Simulation summary

Crystal, System, Functional, Remark, Result
amorphous In-Ga-Zn oxide (In:Ga:Zn = 1:3:6), "O atom (bonded to 2 Ga and 1 Zn; 3.17 Å from the defect) at an O vacancy (charge +2; the missing O was bonded to 1 Ga and 3 Zn; nearest metals Zn at 2.0 Å, Zn at 2.1 Å, Zn at 2.1 Å, Ga at 2.5 Å and Zn at 3.2 Å)", r2SCAN meta-GGA, such values missed their lab check; a learned potential made the glass, C_Q(¹⁷O) 5.18 MHz; quadrupole asymmetry parameter η 0.43
glassy InGaZnO4, "O atom (bonded to 2 Ga and 1 Zn; 2.82 Å from the defect) at an O vacancy holding one H (charge -1; as H on metal; the missing O was bonded to 1 Ga and 3 Zn; nearest metals Zn at 1.6 Å, Zn at 1.8 Å, Ga at 1.9 Å, Zn at 2.0 Å and In at 3.4 Å)", LAK on r2SCAN geometries, "such values missed their lab check; a learned potential made the glass; metals trap two of the electrons, and in HSE06 such forms are almost never as stable as charge +1", C_Q(¹⁷O) 2.95 MHz
amorphous oxide of In and Zn in the atomic ratio 1:1, "O atom (neighbours Zn at 1.98 Å (which has 5 O), In at 2.07 Å (5 O), In at 2.20 Å (6 O); 2.72 Å from the defect) at interstitial H (charge -1; as H on metal; nearest metals Zn at 1.7 Å, Zn at 1.7 Å, Zn at 2.1 Å, In at 3.4 Å and Zn at 3.5 Å)", LAK on r2SCAN geometries, such values missed their lab check; a learned potential made the glass; usually not the lowest form at this charge; includes a lasting rearrangement of the glass, C_Q(¹⁷O) 3.86 MHz; quadrupole asymmetry parameter η 0.67
amorphous oxide of In and Zn in the atomic ratio 2:1, "O atom (bonded to 3 In and 1 Zn; 3.57 Å from the defect) at an O vacancy (charge 0; the missing O was bonded to 1 In and 3 Zn; nearest metals Zn at 1.9 Å, In at 2.2 Å, Zn at 2.3 Å, Zn at 2.3 Å and In at 3.3 Å)", HSE06 on r2SCAN geometries, "such values missed their lab check; a learned potential made the glass; includes a lasting rearrangement of the glass; the sign means little, as η is near 1", C_Q(¹⁷O) -1.43 MHz
amorphous oxide of In and Ga in the atomic ratio 1:5, "O atom (bonded to 2 In and 2 Ga at 1.90 to 2.27 Å), defect-free, melt-quenched sample 6", r2SCAN meta-GGA, such values missed their lab check; a learned potential made the glass, C_Q(¹⁷O) -3.79 MHz; quadrupole asymmetry parameter η 0.75
amorphous oxide of In and Zn in the atomic ratio 1:2, "O atom (bonded to 1 In and 3 Zn; 2.71 Å from the defect) at interstitial H (charge +1; as a hydroxyl; nearest metals Zn at 2.5 Å, In at 2.6 Å, Zn at 2.6 Å, Zn at 2.6 Å and In at 3.0 Å)", LAK on r2SCAN geometries, such values missed their lab check; a learned potential made the glass; includes a lasting rearrangement of the glass, C_Q(¹⁷O) 2.98 MHz
amorphous In-Ga-Zn-O (In:Ga:Zn = 1:4:1), "O atom (bonded to 2 In and 1 Ga; 3.60 Å from the defect) at interstitial H (charge -1; as a hydroxyl; nearest metals In at 2.4 Å, Ga at 2.5 Å, Ga at 2.7 Å, In at 2.8 Å and In at 2.8 Å)", LAK on r2SCAN geometries, "such values missed their lab check; a learned potential made the glass; metals trap two of the electrons, and in HSE06 such forms are almost never as stable as charge +1; includes a lasting rearrangement of the glass", C_Q(¹⁷O) 6.44 MHz
amorphous oxide of Ga and Zn in the atomic ratio 1:2, "O atom (bonded to 4 Zn; 3.48 Å from the defect) at an O vacancy (charge +2; the missing O was bonded to 1 Ga and 3 Zn; nearest metals Ga at 2.1 Å, Zn at 2.3 Å, Zn at 2.4 Å, Zn at 2.5 Å and Zn at 3.2 Å)", HSE06 on r2SCAN geometries, such values missed their lab check; a learned potential made the glass, C_Q(¹⁷O) 4.25 MHz
amorphous In-Ga-Zn oxide (In:Ga:Zn = 3:1:2), "O atom (bonded to 2 In and 1 Ga; 1.97 Å from the defect) at interstitial H (charge +1; as a hydroxyl; nearest metals In at 2.4 Å, In at 2.4 Å, Ga at 2.4 Å, Zn at 2.6 Å and Zn at 3.2 Å)", LAK on r2SCAN geometries, such values missed their lab check; a learned potential made the glass, C_Q(¹⁷O) 4.15 MHz
amorphous In-Ga-Zn-O (In:Ga:Zn = 2:1:2), "O atom (neighbours Ga at 1.85 Å (which has 4 O), Ga at 1.85 Å (4 O), In at 2.31 Å (5 O); 2.44 Å from the defect) at an O vacancy (charge 0; the missing O was bonded to 2 In and 2 Ga; nearest metals In at 1.9 Å, Ga at 2.1 Å, Ga at 2.2 Å, In at 2.4 Å and Zn at 2.9 Å)", HSE06 on r2SCAN geometries, such values missed their lab check; a learned potential made the glass; it may ionize in a larger cell, C_Q(¹⁷O) 5.53 MHz; quadrupole asymmetry parameter η 0.54
amorphous In-Zn oxide (In:Zn = 5:1), "O atom (bonded to 2 In and 1 Zn; to 2 In and 2 Zn without the defect; 2.63 Å from the defect) at an O vacancy holding two H (charge +2; as one H on metal and a hydroxyl; the missing O was bonded to 3 In; nearest metals In at 2.0 Å, In at 2.3 Å, In at 2.7 Å, Zn at 2.8 Å and In at 3.5 Å)", HSE06 on r2SCAN geometries, "such values missed their lab check; a learned potential made the glass; the sign means little, as η is near 1", C_Q(¹⁷O) 1.97 MHz
amorphous In-Ga-Zn oxide (In:Ga:Zn = 2:1:3), "O atom (bonded to 3 In and 1 Ga; 3.48 Å from the defect) at an O vacancy (charge 0; the missing O was bonded to 2 In and 1 Zn; nearest metals In at 2.0 Å, Zn at 2.3 Å, In at 2.6 Å, Zn at 2.6 Å and In at 3.0 Å)", LAK on r2SCAN geometries, such values missed their lab check; a learned potential made the glass; it may ionize in a larger cell, C_Q(¹⁷O) 1.96 MHz
amorphous oxide of Ga and Zn in the atomic ratio 2:1, "O atom (bonded to 3 Ga; 3.35 Å from the defect) at an O vacancy (charge 0; the missing O was bonded to 2 Ga and 1 Zn; nearest metals Ga at 1.7 Å, Zn at 1.7 Å, Ga at 2.4 Å, Ga at 3.2 Å and Ga at 3.5 Å)", r2SCAN meta-GGA, such values missed their lab check; a learned potential made the glass, C_Q(¹⁷O) 4.40 MHz; quadrupole asymmetry parameter η 0.39
glassy In2O3, "O atom (bonded to 4 In at 2.11 to 2.24 Å), defect-free, melt-quenched sample 5", HSE06 on r2SCAN geometries, such values missed their lab check; a learned potential made the glass, C_Q(¹⁷O) -2.21 MHz
amorphous In-Ga-Zn-O (In:Ga:Zn = 5:1:3), "O atom (bonded to 2 In and 2 Zn; 3.30 Å from the defect) at interstitial H (charge -1; as a hydroxyl; nearest metals Zn at 2.3 Å, In at 2.6 Å, Ga at 2.8 Å, In at 2.9 Å and Zn at 3.0 Å)", r2SCAN meta-GGA, "such values missed their lab check; a learned potential made the glass; it may ionize in a larger cell; metals trap two of the electrons, and in HSE06 such forms are almost never as stable as charge +1", C_Q(¹⁷O) -2.22 MHz; quadrupole asymmetry parameter η 0.44
amorphous In-Ga-Zn-O (In:Ga:Zn = 4:2:3), "O atom (bonded to 4 In; 2.87 Å from the defect) at an O vacancy holding one H (charge -1; as H on metal; the missing O was bonded to 1 In, 1 Ga and 2 Zn; nearest metals Ga at 1.7 Å, Zn at 1.9 Å, Zn at 1.9 Å, In at 2.6 Å and Ga at 3.2 Å)", HSE06 on r2SCAN geometries, "such values missed their lab check; a learned potential made the glass; metals trap two of the electrons, and in HSE06 such forms are almost never as stable as charge +1", C_Q(¹⁷O) -2.04 MHz